DFT results

compound & space group & system & method & remark & result \\
\hline
wurtzite indium mononitride & #186 & P dopant on an In site (P_{In}), q = +2 & DFT-PBEsol & the host's gap nearly or wholly closes in this functional & minimum principal value of the onsite force-constant tensor Φ_ii of the phosphorus atom 29.0 eV/Å²; P self-force constant in the principal direction of intermediate stiffness 29.3 eV/Å²; on-site force constant of P along the stiffest direction 29.3 eV/Å² \\
an isolated pair of neutral Ca and Sn atoms & - & lowest electronic state found, spin-unrestricted & scalar-relativistic r2SCAN & - & net unpaired electron count at an internuclear distance of 0.3 Å 0.00; net unpaired electron count at an internuclear distance of 0.35 Å 2; net unpaired electron count at an internuclear distance of 0.4 Å 2; net unpaired electron count at an internuclear distance of 0.45 Å 2; net unpaired electron count at an internuclear distance of 0.5 Å 2; net unpaired electron count at an internuclear distance of 0.6 Å 4 \\
V_O near the a-HfO₂/a-In₂O₃ interface & - & depth in a-In₂O₃ = 6.5 Å, relative to interface 1 & DFT-HSE06 & one site in one model; one charge is only metastable; the glass itself may hold the carrier; this method missed its lab check & thermodynamic transition level ε(+1/0) relative to the valence band maximum of amorphous In₂O₃ 2.47 eV \\
reaction Al(dmap)Cl* → Al(dmap)* + Cl* on Al-terminated θ-CuAl2(001) & - & dmap: 1-dimethylamino-2-propoxide & RPBE//rev-vdW-DF2 & the surface itself rearranges; an earlier saddle may be higher & energy barrier for the surface reaction from the adsorbed initial state 0.52 eV \\
non-crystalline In-Ga oxide of metal composition In:Ga = 3:1 & - & In atom (neighbours O at 2.12, 2.16, 2.19, 2.24, 2.25 and 2.27 Å; nearest metal Ga at 3.29 Å; 4.89 Å from the defect) at an O vacancy (charge +1; the missing O was bonded to 2 In and 2 Ga; nearest metals Ga at 1.8 Å, Ga at 2.2 Å, In at 2.5 Å, In at 2.6 Å and In at 3.6 Å) & DFT-r2SCAN & a learned potential made the glass; it may ionize in a larger cell; this form is never the stable one in HSE06 & s contribution to the local spin moment in the PAW sphere 0.004 electrons; p contribution to the atom's net spin in its projector augmented-wave (PAW) sphere 0.002 electrons; atomic d spin population ρ_d within the PAW radius 0.001 electrons \\
fivefold site of GaF₃(011̄2) & - & reaction Ga(acac)* + 2 F* → Ga vacancy + GaF2(acac)(g) at a top Ga atom (originally bonded to 5 F), 2.01 nm^2 surface supercell & HSE06-D3(BJ)//r2SCAN+rVV10 & not checked against measurements & energy to desorb the etch product 4.32 eV \\
free-standing (100) slab of tetragonal (P42/nmc) ZrO₂ with 8 cation layers & - & NH₃ adsorbed on both surfaces at 1 per 37 Å² each, indexed to lattice parameters 3.6, 3.6 and 5.2 Å & r2SCAN+rVV10 & not checked against measurements; it may have no barrier to the lower form; sensitive to the arrangement of H; only metastable & percentage change from bulk in the separation of cation layers 1 and 2 (labelled from the surface whose vacuum level is higher) -8.8 %; percentage change from bulk in the separation of cation layers 2 and 3 (labelled from the surface whose vacuum level is higher) 4.5 %; percentage change from bulk in the separation of cation layers 3 and 4 (labelled from the surface whose vacuum level is higher) -2.0 %; percentage change from bulk in the separation of cation layers 4 and 5 (labelled from the surface whose vacuum level is higher) 3.1 %; percentage change from bulk in the separation of cation layers 5 and 6 (labelled from the surface whose vacuum level is higher) -5.5 %; percentage change from bulk in the separation of cation layers 6 and 7 (labelled from the surface whose vacuum level is higher) 12.6 % \\
cubic aluminium antimonide & - & Hf dopant on an Al site (Hf_{Al}) & r2SCAN+rVV10 with HSE06 band edges + a polaron self-interaction correction & a charge may not be stable; such peaks were too low in GaN; this method missed its lab check on levels & free-to-bound emission peak (radiative hole capture, initial q = 0) 1.04 eV \\
extra copper atom in phosphosilicate glass with a 1:8 P-to-Si ratio & - & mean over the most stable site of each cell & r2SCAN+rVV10 on r2SCAN geometries & not checked against measurements; the glass is a bond-switching model & (+2/+1) charge transition level above the VBM 0.44 eV; (+1/−1) charge transition level above the VBM 3.59 eV \\
SiF(CH3)3 adsorbed on Ru(0001) & - & - & rev-vdW-DF2 & - & C-Si bond length of the adsorbed species 1.86 Å; Si-F bond length of the adsorbed species 1.66 Å \\
gas-phase reaction [AlMe2(OtBu)]2 → 2 AlMe2(OtBu) & - & - & ωB97M(2)//PBE0-D3(BJ) & not checked against measurements & Δ_dissH(298 K) 256.3 kJ/mol \\
isolated system of one neutral germanium atom and one neutral bismuth atom & - & different orbitals for different spins, lowest state found & scalar-relativistic r2SCAN & - & net unpaired electron count at an internuclear distance of 1.4 Å 1; net unpaired electron count at an internuclear distance of 1.5 Å 1; net unpaired electron count at an internuclear distance of 1.6 Å 1; net unpaired electron count at an internuclear distance of 1.8 Å 1; net unpaired electron count at an internuclear distance of 2 Å 1; net unpaired electron count at an internuclear distance of 2.2 Å 1 \\